First-principles data

Within r²SCAN, tetragonal Be1 Ge2 Hg1 P4 (space group I-4) is found to have a lowest optical phonon frequency at Γ (imaginary shown as negative) of 76.38 cm-1. Within PET-OMat-S (machine-learned potential), AuPd2Al4 (space group Cmmm) (remark: without LO-TO splitting) is found to have an ω_max(Γ) of 319 cm-1.